| compound | space group | case | functional | remark | hole effective mass m_h* harmonically averaged over directions [mₑ] |
|---|---|---|---|---|---|
| MgV2Cl6 | C2/m, no. 12 | - | LDA | not the ground state; doubtful | 4.913 |
| Ga2TeS | C2/m | sheet, 2 layers | GLLB-SC | - | 2.491 |
| Sr4CaO5 | I4/m, no. 87 | - | r2SCAN-L | - | 0.910 |
| Ge4N4SO | Cm, no. 8 | - | AK13 | doubtful | 2.097 |